Computed values

Crystal & Symmetry & Case & Theory & Remark & Result \\
\hline
Sr$_{3}$Ga$_{3}$TaSi$_{2}$O$_{14}$ & P321 & p-type transport & HSE06 + SOC & - & Seebeck coefficient at 900 K (doping 1e+18 per cm³) 827 μV/K; Seebeck coefficient at 900 K (doping 1e+19 per cm³) 628 μV/K; Seebeck coefficient at 900 K (doping 1e+20 per cm³) 430 μV/K; Seebeck coefficient at 900 K (doping 1e+21 per cm³) 232 μV/K \\
Zn$_{2}$GeO$_{4}$ & P4$_{1}$22 & p-type transport & r2SCAN + SOC & - & Seebeck coefficient at 900 K (doping 1e+18 per cm³) 840 μV/K; Seebeck coefficient at 900 K (doping 1e+19 per cm³) 641 μV/K; Seebeck coefficient at 900 K (doping 1e+20 per cm³) 443 μV/K; Seebeck coefficient at 900 K (doping 1e+21 per cm³) 245 μV/K \\
silver bismuth indium sulfide AgBiIn$_{4}$S$_{8}$ & R3m & electron carriers & r2SCAN + SOC & The undoped crystal's own electrons and holes change the coefficient by 10 μV/K or more up to 10¹⁹ per cm³ at 600 K and up to 10¹⁹ at 900 K, and the second set's often at heavier doping and lower temperature too. Those values hang on the gap, and on giving electrons and holes the same relaxation time. r2SCAN usually makes a gap too narrow. HSE06 gives these bands a gap of 0.66 eV & Seebeck coefficient at 900 K (doping 1e+18 per cm³) -148 μV/K; Seebeck coefficient at 900 K (doping 1e+19 per cm³) -162 μV/K; Seebeck coefficient at 900 K (doping 1e+20 per cm³) -90 μV/K \\
barium yttrium gallium sulfide Ba$_{2}$YGaS$_{5}$ & P$\bar{1}$ & electron carriers & HSE06 + SOC & - & Seebeck coefficient at 900 K (doping 1e+18 per cm³) -577 μV/K; Seebeck coefficient at 900 K (doping 1e+19 per cm³) -380 μV/K; Seebeck coefficient at 900 K (doping 1e+20 per cm³) -191 μV/K \\